Calculated properties

Within transition-state theory on RPBE//r2SCAN+rVV10, the ligand transfer F* + HI → I* + HF, which hands I to a top Si atom (originally bonded to 3 O and 1 F) on α-cristobalite SiO₂(101) with 4.9 F atoms per nm² (surface area of 1.63 nm² per cell) (remark: r2SCAN+rVV10 missed its lab check on barriers) is found to have a log10 of the rate of crossing the barrier in s⁻¹ (from the gas at 1 Torr, per free site, 150 °C) of -21.9, a log10 of the rate of crossing the barrier in s⁻¹ (from the gas at 1 Torr, per free site, 250 °C) of -17.2 and a log10 of the rate of crossing the barrier in s⁻¹ (from the gas at 1 Torr, per free site, 350 °C) of -14.0.
Within scalar-relativistic r2SCAN, an isolated pair of neutral Ir and Tl atoms (lowest electronic state found, relative to the separate atoms) (remark: not checked against measurements) is found to have an interaction energy (0.45 Å apart) of 8148.3 eV, an interaction energy (0.5 Å apart) of 5651.2 eV, an interaction energy (0.6 Å apart) of 2935.5 eV, an interaction energy (0.7 Å apart) of 1642.7 eV, an interaction energy (0.8 Å apart) of 959.3 eV and an interaction energy (0.9 Å apart) of 579.5 eV.
The reaction Hf(NMe2)4 → HfC8H24N4(H)* (in which the surface's O-H bond parts, with what it took from the surface in brackets; Hf(NMe2)4 = tetrakis(dimethylamido)hafnium) at a full inhibitor layer of (dimethylamino)trimethylsilane (bound by SiMe3(NMe2) + H* → SiC3H9* + C2H7N; 2.5 per nm²) on non-crystalline HfO₂ with 6.7 surface OH groups per square nanometer (at a gas pressure of 10 Pa, in a 1.19 nm² simulation cell) was studied in transition-state theory on rev-vdW-DF2//r2SCAN+rVV10 (remark: not checked against measurements; one patch of a glass that a learned potential made; with estimated vibrations), where its Arrhenius activation energy of the reaction from the adsorbed state (250 °C) equals 0.37 eV, its log10 of the rate constant of the reaction from the adsorbed state in s⁻¹ (250 °C) equals 7.3 and its log10 of the forward rate per site in s⁻¹, ignoring the reverse reaction (250 °C) equals -4.0.
an isolated pair of neutral Cs and Ir atoms (lowest electronic state found, classical scattering by the repulsive part of the potential, Ir striking Cs at rest, by laboratory energy) was studied in scalar-relativistic r2SCAN (remark: not checked against measurements), where its nuclear stopping cross section (at 245 eV) equals 668 eV Å², its nuclear stopping cross section (at 734 eV) equals 1350 eV Å², its nuclear stopping cross section (at 2446 eV) equals 2650 eV Å² and its nuclear stopping cross section (at 7339 eV) equals 4480 eV Å².
Within rev-vdW-DF2, NH adlayer on the Si-terminated Mo₃Si (110) facet (in-plane cell area 1.35 nm²) is found to have a work function (0.7 per nm²) of 4.49 eV, a mean Bader charge per adsorbate (0.7 per nm²) of -1.21 e, a work function (3.0 per nm²) of 3.95 eV, a mean Bader charge per adsorbate (3.0 per nm²) of -1.22 e, a work function (5.9 per nm²) of 3.01 eV and a mean Bader charge per adsorbate (5.9 per nm²) of -1.22 e.
gaseous Mg(NMe2)2⁻ (doublet, anion of: bis(dimethylamido)magnesium) was studied in ωB97X-D3(BJ), where its zero-point energy equals 4.368 eV.
Within r2SCAN, an O atom (neighbours In at 2.07 Å (which has 5 O), In at 2.10 Å (5 O), In at 2.12 Å (4 O), In at 2.53 Å (6 O); 2.79 Å from the defect) at an O vacancy holding two H (charge 0; as two H on metals; the missing O was bonded to 4 In; nearest metals In at 2.2 Å, In at 2.2 Å, In at 2.2 Å, In at 2.3 Å and In at 3.7 Å) in amorphous InGaZnO_x (In/Ga/Zn molar ratio 4/1/1) (remark: not checked against measurements; a learned potential made the glass; includes a lasting rearrangement of the glass; with the core hole its sign may differ) is found to have an initial-state O 1s binding-energy shift (relative to its element's mean in the defect-free film) of 0.09 eV and an initial-state O 1s binding-energy shift (relative to the same atom without the defect) of -0.62 eV.
adsorbed Al(C5H7O2)I2 on the mixed Al–Co-terminated (110) facet of CoAl (acac: acetylacetonate) was studied in rev-vdW-DF2 (remark: an adsorbate has partly split; some starts fell apart, so it may be short-lived), where its shortest bond from adsorbate Al to surface Co equals 2.39 Å, its shortest bond from adsorbate Al to surface Al equals 2.86 Å, its shortest bond from adsorbate I to surface Co equals 2.57 Å, its shortest bond from adsorbate I to surface Al equals 3.08 Å, its longest C-C bond length within the adsorbate equals 1.49 Å and its Al-O bond length within the adsorbate equals 1.83 Å.
A Zn atom (bonded to 4 O; 3.78 Å from the defect) at an O vacancy holding two H (charge 0; as two H on metals; the missing O was bonded to 2 In and 2 Zn; nearest metals Zn at 1.9 Å, In at 2.1 Å, In at 2.2 Å, Zn at 3.0 Å and Zn at 3.3 Å) in amorphous indium zinc oxide with an atomic In:Zn ratio of 1:2 was studied in LAK on r2SCAN geometries (remark: such values missed their lab check; a learned potential made the glass), where its quadrupole coupling C_Q of ⁶⁷Zn equals 19.7 MHz.
an adatom of Au on free-standing monolayer 2H-WS2 was studied in rev-vdW-DF2 (remark: such values missed their lab check), where its transition level above valence band (+1/0) equals 0.18 eV, its transition level below conduction band (+1/0) equals 1.69 eV, its transition level relative to the vacuum level (+1/0) equals -5.75 eV, its transition level above valence band (0/-1) equals 1.62 eV, its transition level below conduction band (0/-1) equals 0.25 eV and its transition level relative to the vacuum level (0/-1) equals -4.31 eV.
the interface between bcc Mo(110) and C49-type HfSi₂(001) (bottom-to-top order, 12:3 surface-cell match, maximum strain 2.9%, 17° twist between close-packed rows of successive crystals) was studied in r2SCAN (remark: an idealized interface), where its net Bader charge per area of the lower Mo equals 0.5 e/nm² and its net Bader charge per area of the upper HfSi2 equals -0.5 e/nm².
The ligand transfer Cl* + Si(CH3)3(NMe2) → NMe2* + SiCl(CH3)3, which hands NMe2 to a top Ni atom (originally bonded to 5 Cl) on (10-14)-oriented NiCl₂ surface (surface area of 1.44 nm² per cell) was studied in HSE06-D3(BJ)//r2SCAN+rVV10 (remark: not checked against measurements; its electronic state is in doubt), where its reaction energy (from the separated reactants to the adsorbed products, before desorption) equals 0.58 eV.
An O atom (bonded to 1 In and 3 Zn at 1.99 to 2.22 Å) in amorphous indium zinc oxide with an atomic In:Zn ratio of 1:3 (defect-free quenched configuration #3) was studied in LAK on r2SCAN geometries (remark: such values missed their lab check; a learned potential made the glass), where its quadrupole coupling C_Q of ¹⁷O equals -1.54 MHz.
an AbC AbC-stacked parallel HfS₂-on-ZrS₂ heterobilayer (site letters run upward, cations lowercase and anions uppercase, layers constrained to equal in-plane lattice constants) was studied in LDA (remark: not checked against measurements), where its valence band maximum relative to the vacuum above equals -6.393 eV and its conduction band minimum relative to the vacuum above equals -5.567 eV.
the dissociation of adsorbed CHCHO into adsorbed CHCO and H on Cu(111) was studied in harmonic transition-state theory on RPBE//rev-vdW-DF2, where its log10 of the forward rate constant in s⁻¹ (200 °C) equals 6.1, its log10 of the forward rate constant in s⁻¹ (300 °C) equals 7.5, its log10 of the forward rate constant in s⁻¹ (400 °C) equals 8.5 and its log10 of the backward rate constant in s⁻¹ (300 °C, per site at unit coverages) equals 6.0.
the gas-phase reaction AuMe3(NH3) → AuMe3 + NH3 was studied in PBE0-D3(BJ), where its Au-N distance to the leaving ligand in the reactant equals 2.175 Å, its total Wiberg-Mayer bond order to the leaving ligand equals 0.25, its relaxed force constant of the bond that breaks equals 130 N/m, its Bader charge on the leaving ligand in the reactant equals 0.20 e and its electronic dissociation energy to unrelaxed fragments equals 130 kJ/mol.
Within r2SCAN-D4//ωB97X-D3(BJ), dissociative electron capture by gaseous PbCl₄ to give PbCl₃⁻ and atomic chlorine (remark: not checked against measurements) is found to have a thermochemical threshold energy at 0 K of -2.21 eV.
Within ωB97X-D3(BJ), gaseous GaH3⁻ (doublet, anion of: gallium trihydride) is found to have a Ga-H distance (center to ligand) of 1.615 Å and a H-Ga-H angle of 113 degrees.
Within HSE06, HfAuGa (P-6m2) (r2SCAN lattice parameters and atomic positions) is found to have a product ρλ of resistivity and mean free path (constant mean free path, along a) of 42.5 ×10⁻¹⁶ Ω m², a product ρλ of resistivity and mean free path (constant mean free path, along c) of 43.8 ×10⁻¹⁶ Ω m² and a product ρλ of resistivity and mean free path (constant mean free path, from the conductivity's mean over directions) of 42.9 ×10⁻¹⁶ Ω m².
Within r2SCAN-D4//ωB97X-D3(BJ), the gas-phase reaction Hf(CH3O)3Cp + cyclo[OSiH2OSiH2OSiH2] → Hf(OSiH2OSiH2OSiH2OCH3)(CH3O)2Cp (second reactant: a molecular model of a siloxane ring of three Si; surface modeled: silica) (remark: not checked against measurements) is found to have an activation enthalpy at 298 K (from separated reactants, singlet path) of -34.2 kJ/mol.
wurtzite GaN with Nd on 25% of the cation sites (stress-free, one quasi-random Ga36Nd12N48 cell) was studied in PBEsol (remark: not checked against measurements), where its electromechanical coupling kt² equals 4.5 %.
An N atom (bonded to 3 Si at 1.65 to 1.76 Å; 3.0 Å from the defect's centre; 5.5 Å into the amorphous Si3N4 from the interface at the metal face (0001) of Al0.25Ga0.75N) at an N vacancy (charge +1; 3.4 Å into the amorphous Si3N4 from the interface at the metal face (0001) of Al0.25Ga0.75N) in a stack of Al₀.₂₅Ga₀.₇₅N with Si₃N₄ films on its polar faces was studied in HSE06 ΔSCF (remark: atoms' shifts narrowly missed their lab check; one small model of the interface), where its core-level N 1s binding-energy shift (relative to the same atom without the defect) equals 0.07 eV.
Within HSE06, a Si dangling bond back-bonded to three N atoms near the interface of Si₃N₄ on the polar faces of GaN (GaN(000-1)/a-Si₃N₄, N face, interface 2, distance 5.1 Å into a-Si₃N₄) (remark: one site in one model; this method missed its lab check) is found to have a vertical level above valence band of GaN (charge +1 to 0) of 3.19 eV, a relaxation energy after the vertical transition (charge +1 to 0) of 1.59 eV, a vertical level above valence band of GaN (charge 0 to +1) of 0.49 eV, a relaxation energy after the vertical transition (charge 0 to +1) of 1.10 eV and a mass-weighted displacement ΔQ between the charge states (+1/0) of 2.4 amu^½ Å.
Within ωB97M-V//ωB97X-D3(BJ), (CF₃CO)₂O⁻(g) → CF₃CO₂⁻(g) + CF₃CO(g) (parent molecule: trifluoroacetic anhydride) (remark: not checked against measurements) is found to have a dissociation energy at 0 K of 0.70 eV.
Within r2SCAN+rVV10, a surface Mo atom (bonded to H and 10 Mo; level with the adsorbate-free surface's top heavy atom; one of 2 alike) beside the adsorbed product of the step BH3 → BH2* + H* on adsorbate-free Mo(110) (coverage 0.89 × 10¹⁴ cm⁻²) (remark: the product may have lower forms) is found to have a bond length Mo-H of 2.03 Å, a shortest bond length Mo-Mo of 2.66 Å and a longest bond length Mo-Mo of 3.15 Å.
Within ωB97M-V//ωB97X-D3(BJ), the gas-phase dissociation RhCp(CO)⁻ → Rh(CO) + Cp⁻ (remark: not checked against measurements; unsure, as CCSD(T) disagrees) is found to have a dissociation energy at 0 K of 2.50 eV.
the gas-phase dissociative electron attachment e⁻ + FeCpCl(CO)2 → FeCpCl(CO)⁻ + CO was studied in B2GP-PLYP-D3(BJ)//ωB97X-D3(BJ) (remark: not checked against measurements; a ground state's spin is unsure; spin-contaminated), where its thermochemical threshold energy at 0 K equals 0.21 eV.
an atomic F adsorbate on Ge(111) capped with one Cl per top Ge atom (coverage of 0.80 × 10¹⁴ cm⁻²) was studied in rev-vdW-DF2//r2SCAN+rVV10 (remark: not checked against measurements; the gap nearly closes, so it's sensitive to the cell and method), where its adsorption energy (negative if bound) equals -2.92 eV and its adsorption energy (against half a free F2 molecule) equals -1.74 eV.
Within a mean-field microkinetic model on rev-vdW-DF2 (worse than guessing on published processes), thermal atomic layer deposition of Ru on Ru(0001) using Ru₃(CO)₁₂, CH₃CH₂I and H₂, pulsed in that order (doses: 10 Pa for 2 s then 100 Pa for 10 s then 100 Pa for 10 s, with 5 s purges) (remark: this model missed its lab check; the model has no sink for the precursor's carbon, so any that stays limits growth; unlimited, CVD-like growth from an endless supply of gas, with solid C favoured) is found to have a net Ru growth per cycle (100 °C) of 1.7 atoms/nm², a net Ru growth per cycle (200 °C) of 780 atoms/nm², a net Ru growth per cycle (300 °C) of 120000 atoms/nm² and a net Ru growth per cycle (400 °C) of 140000 atoms/nm².
Within HSE06, V_N–Fe_Ga in wurtzite GaN (P6₃mc) (charge +2, spin 2, about Cs symmetry, nucleus: Ga with 4 N at 1.94 to 1.96 Å, 3.2 Å from the atom with the most spin, mean of 2 alike) (remark: the sign means little, as η is near 1) is found to have a quadrupole coupling eQVzz/h of ⁶⁹Ga of 5.94 MHz and a field-gradient asymmetry η of 0.95.
Within r2SCAN, ZnO (space group P63mc) doped with 2.6×10²¹ cm⁻³ Se (6.25% of the O sublattice) (neutral dopants in a periodic supercell, undoped r2SCAN lattice parameters, without SOC) (remark: not checked against measurements; the valence band edge is ill-defined) is found to have a computed mean energy of the lowest impurity band in the gap (above the valence band edge) of 0.09 eV, a computed bottom of the lowest impurity band in the gap (above the valence band edge) of -0.10 eV, a computed top of the lowest impurity band in the gap (above the valence band edge) of 0.66 eV, a filling of the lowest impurity band in the gap of 100 %, a share on Se of the lowest impurity band in the gap of 26 % and a share on Se's neighbors of the lowest impurity band in the gap of 22 %.
The etch step (*C)3Si(OH) + H2O(g) + H2O(g) → (*C)2Si(OH)2 + *CH + H2O(g) (H2O breaking the Si-C back bond, with a second H2O as the proton's relay) on 4H-SiC(0001), with one OH on each top Si atom (0.98 nm² cell) was studied in RPBE//r2SCAN+rVV10 (remark: not checked against measurements; on the hexagonally stacked one of this polytype's two terraces), where its co-adsorption energy of both molecules before reaction (negative if bound) equals -0.22 eV, its reaction energy (from the separated reactants to the separated products) equals 2.94 eV, its reaction energy (from the separated reactants to the separated products, at the best site found) equals 2.70 eV and its reaction energy (from the separated reactants to the adsorbed products, before desorption) equals 2.82 eV.